When HfSiF8 (P42/m) is calculated with r2SCAN+rVV10, the mean atomic volume is 14.7 A^3/atom.

We ran r2SCAN+DMFT at 600 K with a fixed double counting, paramagnetic on VCo3Be2 (P-3m1) (double counting: fixed, bands: r2scan, kelvin: 600) and found that its energy gap from paramagnetic DMFT is 0.0 eV, its mass enhancement m*/m from DFT+DMFT is 1.26, its electronic specific heat coefficient γ per formula unit from dynamical mean-field theory is 3.3 mJ/(mol K²), its largest long-lived local moment of the paramagnet along a single axis from dynamical mean-field theory is 0.06 Bohr magnetons and its largest DMFT instantaneous local moment m_inst along the spin quantisation axis is 1.75 Bohr magnetons.

When Y2Mn4C5 (C2/m) is calculated with DFT-r2SCAN (remark: the magnetic order is undecided), the magnetic moment per atom is 0.45 μ_B/atom.

We ran DFT-r2SCAN on Ba4TiTa3O12 (Im-3m) and found that its ΔH_f is -3.24 eV/atom.